Calculated properties

amorphous InGaZnO4 (cooled at 3 K/ps), Ga atom (bonded to 4 O at 1.81 to 1.89 Å), defect-free, quenched sample 4 by LAK on r2SCAN geometries (remark: such values missed their lab check; a learned potential made the glass) → ⁷¹Ga C_Q 14.5 MHz